Computed values

| Formula | Space group | Functional | Result |
|---|---|---|---|
| Ti8CN | Fm-3m | PET-MAD-S 1.6 (machine-learned potential) | shear modulus (Hill average) 63.34 GPa; Young's modulus (Hill average) 167.7 GPa; highest zone-centre vibration of the computed cell 605.5 cm⁻¹; energy of mixing from Ti4N and Ti4C in the Pm-3m structure -1.885 meV/atom; Poisson's ratio (Hill average) 0.324; longitudinal speed of sound in a polycrystal 7.257 km/s |
| Li$_3$ScBi$_2$ | #164 | PET-OMat-S (machine-learned potential) | shear modulus (Hill average) 24.63 GPa; Young's modulus (Hill average) 60.83 GPa; elastic constant C11 76.54 GPa; elastic constant C12 18.90 GPa; elastic constant C13 22.26 GPa; elastic constant C33 64.43 GPa |